Calculated properties

CaCl₂ in Fm-3m, (111) surface, d_slab = 11.5 Å by PW91 (remark: doubtful: it includes the strain energy of another functional's geometry) => E_surf 0.14 J/m^2
In₃GaSb₄ in Cm, (010) surface, d_slab = 9.2 Å by DFT-PBE => electron affinity χ 3.91 eV
Bi2Se3 in Pnma, neutral F interstitial, 40-atom cell, Bi-rich by PET-MAD-S 1.6+D3(BJ) (machine-learned potential) => formation energy E_f -2.80 eV
MoNi, (001) thin film, ~11 Å thick ({001} of the parent tetragonal lattice), outermost Mo replaced by Nb by DFT-r2SCAN => DOS within ~0.2 eV of EF 0.970 states/eV per atom, degree of spin polarisation around EF 25.13 %, highest spin magnetic moment among all atomic sites 0.577 μB
CdCl2 in R-3m, sheet, 1 layer by PBE+D3(BJ) => mean NN distance 2.656 Å, geometric thickness (center to center of the outermost atoms) 2.912 Å, lattice parameter a 3.848 Å
BiSbTe₃ in R3m, atomically thin sheet, 2 layers thick by DFT (LDA) (remark: doubtful) => electron affinity χ 4.67 eV
NaBiO₂ in C2/c, (001) surface, d_slab = 7.2 Å by DFT-PBE => electron affinity χ 3.01 eV
HfTiGe₂Te₈, atomically thin sheet by DFT-PBE => electron affinity χ 4.16 eV
graphite (C) in P6₃/mmc, atomically thin sheet, 2 layers thick by rev-vdW-DF2 => mean NN distance 1.423 Å, geometric thickness (center to center of the outermost atoms) 3.358 Å, average spacing between neighboring layers 3.358 Å
PdNiGeSi in P21/m by DFT-PBEsol => lattice parameter a 5.410 Å, lattice parameter b 3.428 Å, unit-cell parameter c 5.989 Å, density 7.948 g cm⁻³, mean NN distance 2.359 Å, conventional-cell β 90.35 °
SiC in Amm2, (001) biaxial strain ε∥ = +3%, ordered-cell indexing by DFT-PBEsol => lattice parameter a 3.180 Å, lattice parameter b 6.475 Å, unit-cell parameter c 8.805 Å
MoSSe in P3m1, sheet, 3 layers by HSE06@PBE => theoretical direct band gap 2.014 eV